First-principles data

| crystal | space group | case | theory | remark | result |
|---|---|---|---|---|---|
| beta-gallium oxide | - | Zr_Ga–V_Ga center, Ga sites: CN = 4 to O, d_avg = 1.84 Å, and CN = 4 to O, d_avg = 1.84 Å, M = 1 μB (q = -1), 0 μB (q = -2), metastable at q = -1 | r2SCAN + one-dimensional multiphonon theory with HSE06 coupling | it has rearranged away from the named sites; one charge is never the lowest (negative U); the host also self-traps holes; from an extrapolated curve; near or past the s-wave limit, so it only shows fast capture; such values missed their lab check badly, and real capture can be far faster | direct non-radiative multiphonon capture cross-section for holes at 300 K, defect initially in charge state -2 1.2e-13 cm² |
| slab model of the monoclinic Hf₀.₅Zr₀.₅O₂ (1̄11) surface (P21/c, free-standing, 6 cation layers) | - | Hf and Zr in alternate planes, bare, doped with 1 N for O and 1 F for O per 44 Å² cell, dopants in the outermost cation layer | PBEsol on r2SCAN+rVV10 geometries | the same calculation in r2SCAN+rVV10 missed its lab check | E_seg relative to the film center (negative favors segregation) -0.694 eV per N |
| (101)-oriented alpha-cristobalite SiO₂ with 4.9 Q3 Si-OH surface sites per nm² | - | band of the rock of CH3 bonded to N (mixed with the antisymmetric deformation of CH3 bonded to N; the highest in wavenumber of 3 such; 3 modes per cell) at the reacting site after the step O-H* + HfCp(NMe2)3 → O-Hf(NMe2)3* + CpH, cell area 1.6 nm² | r2SCAN+rVV10 | such values missed their lab check in r2SCAN+rVV10; the product may have lower forms | lowest harmonic normal-mode frequency within the band 1250 cm-1; highest harmonic frequency in the band 1281 cm-1; harmonic frequency (E ⊥ surface) 1279 cm-1; harmonic vibrational frequency (E ∥ surface) 1270 cm-1 |
| ferroelectric orthorhombic hafnium oxide | - | oxygen-vacancy-assisted migration of oxygen-site sulfur, path: the lowest for long-range travel along one line, charge 0 | DFT (r2SCAN) | a rival form or path lies close; it may have changed its form; not checked against measurements | migration barrier at a hydrostatic volumetric strain of -1.5% 2.866 eV |
| interstitial N near the a-HfO₂/a-InGaZn₄O₇ interface | - | 0.6 Å into the amorphous HfO2 from interface 2, bonded to 3 O at charge +5, bonded to 1 Hf + 1 In + 1 O + 1 Zn at charge -1 | hybrid DFT (HSE06) | one site in one model | total spin magnetisation in charge state 0 1 μ_B; d(N–O), shortest bond of the N atom, q = 0 1.319 Å; IAO atomic charge of N for the defect in charge state 0 -0.56 e; Hirshfeld spin population of the most spin-polarized atom, O, charge state 0 0.41 μ_B |
| As vacancy with added F near the interface of Al₂O₃ on In₀.₅Ga₀.₅As(001) terminated by arsenic | - | 1.1 Å into the In₀.₅Ga₀.₅As from its upper (001) interface with Al₂O₃, arsenic-terminated (interface 1) | DFT (r2SCAN) | one site in one model; not checked against measurements | F dissociation energy to an interstitial site 8.6 Å into In₀.₅Ga₀.₅As, EF at EV of In₀.₅Ga₀.₅As (positive if bound) 2.60 eV; binding energy (positive if bound) relative to interstitial F 8.6 Å into the In₀.₅Ga₀.₅As, Fermi level at mid-gap of In₀.₅Ga₀.₅As 2.41 eV; F binding energy, interstitial reference 8.6 Å into the In₀.₅Ga₀.₅As (positive = bound), n-type limit with EF at the In₀.₅Ga₀.₅As CBM 2.22 eV |
| ZnF2(110) with one added ZnF2 unit | - | reaction Zn* + 2 F* + 2 PMe3(g) → ZnF2(PMe3)2(g) at the added Zn atom (originally bonded to 5 F), 1.65 nm² cell | HSE06-D3(BJ)//r2SCAN+rVV10 | not checked against measurements | ΔE_overall per atom removed 0.20 eV |
| Ni | Fm-3m | Nb on Ni's site at the 1/2⟨110⟩ edge dislocation, Burgers vector 1/2⟨110⟩, line along ⟨112⟩, glide plane (111), one defect per 8.7 Å of line | RPBE | the same calculation in r2SCAN missed its lab check | defect–dislocation interaction energy, with attraction counted as positive 0.45 eV |
| gas-phase abstraction reaction of Al(CH₃)₃ with NH₂ to give Al(CH₂)(CH₃)₂ and NH₃ | - | - | PW6B95-D3(BJ)//ωB97X-D3(BJ) | the same calculation in ωB97M-V missed its lab check on activation energies; the saddle lies below the separated products | activation enthalpy at 298 K relative to the separated reactants on the doublet surface -37.0 kJ/mol |
| indium phosphide | - | indium-vacancy-assisted migration of indium-site calcium, path: the lowest for long-range travel, charge -4 | DFT (r2SCAN) | the pair may not be bound | diffusion energy barrier 1.71 eV |
| carbon | Fd3̄m | Pd_C, charge -2, spin 1, about C3v symmetry, nucleus: C with 4 C at 1.54 to 1.56 Å, 2.97 Å from the atom with the most spin, mean of 3 alike | hybrid DFT (HSE06) | - | smallest-magnitude principal component of the carbon-13 HFC tensor 4.60 MHz; ¹³C hyperfine principal value A2 (intermediate in magnitude) 5.98 MHz; ¹³C hyperfine tensor eigenvalue with the largest absolute value 6.14 MHz; core spin-polarisation contribution to the ¹³C Fermi contact term -0.90 MHz |
| IGZO | P2/m | Oᵢ–Oᵢ center, ordered cations, spin moment of 1 μB in the +1 charge state and 0 μB in the 0 charge state | HISS | one charge is never the lowest (negative U); the pair isn't bound at some charges; one vibration describes it poorly; the carrier changes its orbital on the way; from an extrapolated curve; such barriers missed their lab check, and real ones can be far lower | hole capture barrier Eb (classical, CCD, initial charge state q = 0) 0.02 eV |
| gaseous Ru(PF3)3 | - | name: tris(trifluorophosphine)ruthenium | binary-encounter-Bethe (BEB) theory on G0W0 levels//ωB97X-D3(BJ) | not checked against measurements; a ground state's spin is unsure | Maxwellian electron-impact ionization rate coefficient at Te = 2 eV 6.1e-16 m³/s; Maxwellian electron-impact ionization rate coefficient at Te = 3 eV 4.1e-15 m³/s; Maxwellian electron-impact ionization rate coefficient at Te = 5 eV 2.5e-14 m³/s; Maxwellian electron-impact ionization rate coefficient at Te = 10 eV 1.3e-13 m³/s |
| (111) surface of germanium with every outermost atom terminated by a single hydrogen atom | - | etch step (*Ge)SiBr3 + HCl(g) → *GeH + SiBr3Cl(g) (HCl breaking the last Si-Ge back bond), 1.25 nm² surface cell | HSE06-D3(BJ)//r2SCAN+rVV10 | r2SCAN+rVV10 missed its lab check on barriers | activation energy Ea with respect to the adsorbed reactant state 2.22 eV; energy of the transition state with respect to the infinitely separated reactants 1.97 eV; Ea,rev (from adsorbed products) 2.32 eV; overall reaction barrier, taken as the greatest climb from any state to a later one on the energy profile including desorption 2.22 eV |
| the gas-phase ligand exchange NbHCl4 + AlH3 → NbH2Cl3 + AlH2Cl | - | - | PBE0-D3(BJ)//ωB97X-D3(BJ) | not checked against measurements | 298 K reaction enthalpy -29.7 kJ/mol |
| a-InGaO (In:Ga = 2:1) | - | Ga atom (bonded to 4 O; 3.46 Å from the defect) at interstitial H (charge -1; as H on metal; nearest metals In at 1.8 Å, In at 2.3 Å, Ga at 2.5 Å, In at 3.2 Å and Ga at 3.5 Å) | DFT (r2SCAN) | such values missed their lab check; a learned potential made the glass; usually not the lowest form at this charge | ⁷¹Ga quadrupolar coupling constant C_Q -17.3 MHz; asymmetry ηQ of the quadrupole coupling tensor 0.64 |
| zincblende Ge₀.₅Si₀.₅ | F4̄3m | Ru_Si, ordered model, charge q = 0 | HSE06 (partly with r2SCAN force constants) + T-matrix | not checked against measurements; from a small supercell, whose images affect the defect strongly; the real, disordered material conducts heat much less well | lowest phonon scattering resonance frequency (sharp or broad) from phase-shift analysis 2.3 THz |
| tetragonal HfO₂ (P42/nmc) doped with nitrogen on 3.12% of the anion sites, charge-balanced by oxygen vacancies on 1.56% of the O sites | - | coherent with the polar phase's (111) plane at -2% biaxial strain, in its own energetically preferred orientation, Hf₃₂O₆₁N₂ simulation cell | HSE06 on r2SCAN+rVV10 geometries | not checked against measurements; the tetragonal cell is distorted, and is tetragonal only on average | offset of the highest occupied level from that of the polar Pca2_1 film, aligned at the anions 0.26 eV; conduction band edge relative to that of the polar Pca21 film, with levels aligned at the anions 0.70 eV |
| 4H-SiC(0001):H (1 H per top Si) | - | etch step (*C)3Si• + PF5(g) → (*C)3SiF + PF4(g) (the dangling bond taking F from PF5), 0.98 nm² surface cell | rev-vdW-DF2//r2SCAN+rVV10 | not checked against measurements; on the hexagonally stacked one of this polytype's two terraces | ΔE_ads prior to reaction (< 0 when bound) -0.20 eV; overall reaction energy (isolated reactants to isolated products) -1.13 eV; energy of the adsorbed products relative to the separated reactants -1.36 eV; E_des of the gaseous product 0.23 eV |
| Ta impurity at the fcc Ir Σ9 (221)[11̄0] symmetric tilt GB | - | with 1.13 solute atoms per square nanometre | RPBE | the same calculation in r2SCAN missed its lab check | impurity segregation energy at its preferred segregation site, relative to its preferred site in bulk iridium (negative if bound) -0.24 eV |
| SiH2Cl adsorbed on Si-terminated NiSi2(111) precovered with 5.2 CH2CHCH2 per nm² | - | 1.15 nm² cell | rev-vdW-DF2 | this method missed its lab check on clean surfaces; the surface itself rearranges; the layer has a lower arrangement that the search missed; the search may have missed a lower arrangement of the layer | ΔE_form with SiH₄, HCl and H₂ gases as the energy reference -1.14 eV; shift in adsorption energy vs. the clean surface (positive if weaker) 0.38 eV |
| NH₂NH* on I-precovered Mo(110), 5.3 I nm⁻² | - | surface cell area 1.12 nm² | RPBE//rev-vdW-DF2 | the same calculation in rev-vdW-DF2 missed its lab check on clean surfaces | formation energy referenced to gas-phase NH₃ and H₂ 1.33 eV; shift in adsorption energy vs. the clean surface (positive if weaker) 0.77 eV |
| splitting of surface-bound SiHCl₃ into adsorbed SiCl₃ and one hydrogen adatom on the silicon-terminated (110) face of Mo₃Si precovered with 8.9 chlorine atoms per square nanometer | - | surface cell area 1.35 nm² | optB88-vdW//rev-vdW-DF2 | the same calculation in rev-vdW-DF2 missed its lab check on clean surfaces' barriers; the layer rearranges into a higher form than its reference, and a lower one may exist; DFT didn't follow the whole path | activation energy (Ea) relative to the adsorbed reactant state 2.83 eV; transition-state level on the energy profile, with the gas-phase reactant as zero 2.44 eV |
| ordered AlSb₀.₁₂₅As₀.₈₇₅ | F4̄3m | Coᵢ, ordered phase of the alloy | DD-RSH-CAM | a lower state may be missing; a further charge may be stable; this method missed its lab check | maximum stable charge state 1 e; lower end of the stable charge-state range 0.00 e |